First-principles data

[ωB97M-V//ωB97X-D3(BJ)] gaseous Ru(CO)3(NMe3), name: tricarbonyl(trimethylamine)ruthenium: Ru 4d contribution to the orbital from which the electron is removed in vertical ionisation = 67 %, C 2p contribution to the orbital from which the electron is removed in vertical ionisation = 12 %, O 2p contribution to the orbital from which the electron is removed in vertical ionisation = 10 %, C 2s contribution to the orbital from which the electron is removed in vertical ionisation = 6 %, RMS radius of the vertically ionized orbital = 1.6 Å